Simulation summary

hcp indium, Nb on a lattice site, 1 in 36 / LDA (remark: doubtful: it includes the strain energy of another functional's geometry) / energy of substitution: 1.35 eV
cubic ordered Mg₀.₇₅Zn₀.₂₅S in No. 221, Al substituting for Zn, 1 in 4 / PBEsol (remark: doubtful) / energy of substitution: -0.97 eV
GeSb2Se2Te2 in R3m, Ga substituting for Ge, 1 in 4 / LDA (remark: doubtful: it includes the strain energy of another functional's geometry) / energy of substitution: -0.10 eV
Mo2STe3 in P-3m1, In substituting for Mo (next to 6 Te), 1 in 12 / LDA (remark: doubtful: it includes the strain energy of another functional's geometry) / energy of substitution: 3.08 eV